Simulation summary

Formula; Case; Method; Remark; Standard Gibbs free energy change at 25 °C [kJ/mol]
the aqueous conversion of C10H15N2O8⁻ (singlet, protonated at amine N ×2 and carboxyl O) to C10H15N2O8⁻ (singlet, closed by a hydrogen bond from an acidic OH to another of its oxygens, protonated at amine N ×2 and carboxyl O); ligand, in any protonation state: ethylenediaminetetraacetate; ωB97M-V/SMD//B3LYP-D4 with no outer waters; not checked against measurements; 3.4